Simulation summary

compound  space group  case  theory  remark  result
Cs2Ba3Cu2Sb2S10  P-1, No. 2  point defect Sn_{Sb}, 1 out of 4  LDA  -  total spin moment m_s of the cell 0.936 μ_B; maximum local spin moment 0.104 μ_B
Sc6O5  C2/m, No. 12  -  SevenNet-l3i5 (machine-learned potential)  -  V/N 12.3 Å³/atom
MgZrSb  P4/nmm, No. 129  -  SevenNet-0 (machine-learned potential)  -  lowest optical-branch frequency at the BZ center (negative for an imaginary mode) 74.73 cm⁻¹
L12 TiRh3  -  point defect Cu_{Rh}, x_Cu = 4.17%  r2SCAN+SOC  -  electronic density of states near the Fermi level (within about 0.4 eV) 0.819 states/eV per atom
LiLaPtSn  F-43m, No. 216  point defect Ni_{Pt}, 1 out of 8  r2SCAN  -  unit cell dimension a 6.927 Å; average bond length at the dopant site (8 nearest neighbors) 2.955 Å; ΔV/V (per-atom volumes) -0.841 %
Ga4NPAs2  I-42m, No. 121  -  mBEEF  -  V/N 18.9 Å³/atom
Ga2AlSb3  Cmc2_1, No. 36  (100) face, 6.5 Å slab  HSEsol  -  ionization energy 5.42 eV
GeS2  I-42d, No. 122  point defect Au_{Ge}, 1 out of 10  optB86b-vdW  -  total spin moment m_s of the cell 0.999 μ_B; maximum local spin moment 0.108 μ_B
BaCaMgZn  F-43m  -  r2SCAN  -  unit cell dimension a 8.059 Å
KHClI  Pm, No. 6  point defect Ba_{K}, 1 out of 8  AM05  doubtful: the moment doesn't fit the electron count, so bands are partly filled on this k-mesh  total spin moment m_s of the cell 0.750 μ_B; maximum local spin moment 0.412 μ_B
WAs2  C2/m, No. 12  point defect Hf_{W}, 1 out of 12  AM05  -  electronic density of states near the Fermi level (within about 0.4 eV) 0.413 states/eV per atom
V2NAs  P6_3/mmc, No. 194  (11-20) face, 7.6 Å slab  PBEsol  -  electronic density of states near the Fermi level (within about 0.2 eV) 0.799 states/eV per atom